Calculated properties

- exchange reaction HfI4(g) + Al(C2H5)3(g) → Hf(C2H5)I3(g) + Al(C2H5)2I(g): r2SCAN-D4//ωB97X-D3(BJ) (remark: not checked against measurements) H(products) − H(reactants) at 298 K 6.1 kJ mol⁻¹
- reaction of VOCl3 with CH3OH to form VO(CH3O)Cl2 and HCl in the gas phase: CCSD(T)//ωB97X-D3(BJ) (remark: the same calculation in ωB97M-V missed its lab check on transition metals' reaction enthalpies) H(products) − H(reactants) at 298 K -26.5 kJ mol⁻¹